Simulation summary

* surface-fluorinated (-111)-oriented monoclinic HfO2 (fluorine areal density 18.3 nm⁻²), surface F atom (bonded to 2 Hf; 1.3 Å below the adsorbate-free surface's top heavy atom) beside intact adsorbed Si(OEt)4, at a coverage of 0.76/nm²: r2SCAN+rVV10 (remark: the surface is metastable, as it has a lower form; a bond of the surface opens) length of the shortest fluorine–hafnium bond 2.03 Å, longest F-Hf bond distance 2.12 Å